splitting of CH3NC(CH3)(O)NCH3* into co-products CH3NC(CH3)O* and CH3N* on the (10-15) face of ruthenium
functional: RPBE//rev-vdW-DF2
remark: not checked against measurements
ΔE of reaction with adsorbates at infinite separation: -2.40 eV